First-principles data

Compound  Case  Functional  Remark  Result
F-covered amorphous SiO2 (4.1 F atoms/nm²)  ligand transfer F* + SiHCl(CH3)2 → Cl* + SiHF(CH3)2, which hands Cl to a top Si atom (originally bonded to 3 O and 1 F), 1.45 nm² cell  transition-state theory on ωB97M-V//r2SCAN+rVV10 with a CCSD(T) cluster correction  r2SCAN+rVV10 missed its lab check on barriers; one patch of a glass that a learned potential made  log10 of the rate of passing over the activation barrier in s⁻¹ per available site, gas reactant at 1 Torr, 150 °C -18.8; log10 of the rate of passing over the activation barrier in s⁻¹ per available site, gas reactant at 1 Torr, 250 °C -15.2; log10 of the rate of passing over the activation barrier in s⁻¹ per available site, gas reactant at 1 Torr, 350 °C -12.7; log10 of the rate coefficient in s⁻¹ for crossing the activation barrier from the adsorbed state, 150 °C -12.0; log10 of the rate coefficient in s⁻¹ for crossing the activation barrier from the adsorbed state, 250 °C -7.5; log10 of the rate coefficient in s⁻¹ for crossing the activation barrier from the adsorbed state, 350 °C -4.4
H-covered Ge(110)  reaction BCl3(g) + H* → BCl2* + HCl(g) (exchange with a surface group; the two bonds swap partners) at a surface Ge atom, 1.36 nm² cell  transition-state theory on ωB97M-V//r2SCAN+rVV10  not checked against measurements  log10 of the gas-surface reaction rate in s⁻¹ per free site at a reactant gas pressure of 1 Torr and 300 °C -13.0; log10 of the gas-surface reaction rate in s⁻¹ per free site at a reactant gas pressure of 1 Torr and 400 °C -10.7; log10 of the gas-surface reaction rate in s⁻¹ per free site at a reactant gas pressure of 1 Torr and 500 °C -9.0; lg(k/s⁻¹), adsorbed state → TS, at 300 °C -5.0; lg(k/s⁻¹), adsorbed state → TS, at 400 °C -2.4; lg(k/s⁻¹), adsorbed state → TS, at 500 °C -0.5
clean Si(001)-2×1  reaction PH3(g) → PH2* + H* (dissociative adsorption) at neighbouring atoms of two dimers in one row (bare Ge and bare Ge), 2.36 nm² cell  transition-state theory on rev-vdW-DF2//r2SCAN+rVV10  r2SCAN+rVV10 missed its lab check on barriers; a higher saddle may lie on the way; the path was followed in a higher electronic state  log10 of the gas-surface reaction rate in s⁻¹ per free site at a reactant gas pressure of 1 Torr and 400 °C 2.5; log10 of the gas-surface reaction rate in s⁻¹ per free site at a reactant gas pressure of 1 Torr and 600 °C 2.5; log10 of the gas-surface reaction rate in s⁻¹ per free site at a reactant gas pressure of 1 Torr and 800 °C 2.6; log10 of the gas-surface reaction rate in s⁻¹ per free site at a reactant gas pressure of 1 Torr and 1000 °C 2.6
2×1-reconstructed Si(001), otherwise H-terminated  reaction SiH2Cl2(g) → SiH2Cl* + Cl* (dissociative adsorption) at neighbouring atoms of two dimers in one row (bare Si and bare Si), 2.36 nm² cell  transition-state theory on r2SCAN+rVV10  this method missed its lab check on barriers  log10 of the gas-surface reaction rate in s⁻¹ per free site at a reactant gas pressure of 1 Torr and 400 °C 1.1; log10 of the gas-surface reaction rate in s⁻¹ per free site at a reactant gas pressure of 1 Torr and 600 °C 1.2; log10 of the gas-surface reaction rate in s⁻¹ per free site at a reactant gas pressure of 1 Torr and 800 °C 1.4; log10 of the gas-surface reaction rate in s⁻¹ per free site at a reactant gas pressure of 1 Torr and 1000 °C 1.5; lg(k/s⁻¹), adsorbed state → TS, at 400 °C 9.4; lg(k/s⁻¹), adsorbed state → TS, at 600 °C 10.0
clean amorphous HfO2 surface  ligand transfer O* + CCl4 → O-CCl3* + Cl*, which hands Cl to a top Hf atom (originally bonded to 5 O), 1.19 nm² cell  transition-state theory on r2SCAN+rVV10  not checked against measurements; a lower path may exist; one patch of a glass that a learned potential made  log10 of the rate of passing over the activation barrier in s⁻¹ per available site, gas reactant at 1 Torr, 150 °C 4.4; log10 of the rate of passing over the activation barrier in s⁻¹ per available site, gas reactant at 1 Torr, 250 °C 4.0; log10 of the rate of passing over the activation barrier in s⁻¹ per available site, gas reactant at 1 Torr, 350 °C 3.7; log10 of the rate coefficient in s⁻¹ for crossing the activation barrier from the adsorbed state, 150 °C 5.4; log10 of the rate coefficient in s⁻¹ for crossing the activation barrier from the adsorbed state, 250 °C 6.9; log10 of the rate coefficient in s⁻¹ for crossing the activation barrier from the adsorbed state, 350 °C 7.9
β-Si3N4(0001) substrate with reactive-site densities of 6.0 NH2/nm² and 6.0 NH/nm²  reaction N-Zr(C5H5)(NMe2)2* + NH3 → N-Zr(C5H5)(NH2)(NMe2)* + HNMe2 (co-reactant's ligand exchange; following N-H* + ZrCp(NMe2)3 → N-Zr(C5H5)(NMe2)2* + HNMe2; the grafted Zr is bonded to one NH of the surface), 1.50 nm² cell  transition-state theory on rev-vdW-DF2//r2SCAN+rVV10  r2SCAN+rVV10 missed its lab check on barriers  log10 of the gas-surface reaction rate in s⁻¹ per free site at a reactant gas pressure of 1 Torr and 100 °C -3.1; log10 of the gas-surface reaction rate in s⁻¹ per free site at a reactant gas pressure of 1 Torr and 200 °C -2.0; log10 of the gas-surface reaction rate in s⁻¹ per free site at a reactant gas pressure of 1 Torr and 300 °C -1.3; log10 of the gas-surface reaction rate in s⁻¹ per free site at a reactant gas pressure of 1 Torr and 400 °C -0.7; lg(k/s⁻¹), adsorbed state → TS, at 100 °C 5.4; lg(k/s⁻¹), adsorbed state → TS, at 200 °C 7.1
adsorbate-free Si(001)-(2×1)  reaction PH3(g) → PH2* + H* (dissociative adsorption; PH2 goes to the Si atom and H to the C atom) at the two atoms of one dimer (bare Si and bare C), 2.36 nm² cell  transition-state theory on rev-vdW-DF2//r2SCAN+rVV10  r2SCAN+rVV10 missed its lab check on barriers  log10 of the gas-surface reaction rate in s⁻¹ per free site at a reactant gas pressure of 1 Torr and 400 °C 3.4; log10 of the gas-surface reaction rate in s⁻¹ per free site at a reactant gas pressure of 1 Torr and 600 °C 3.2; log10 of the gas-surface reaction rate in s⁻¹ per free site at a reactant gas pressure of 1 Torr and 800 °C 3.2; log10 of the gas-surface reaction rate in s⁻¹ per free site at a reactant gas pressure of 1 Torr and 1000 °C 3.2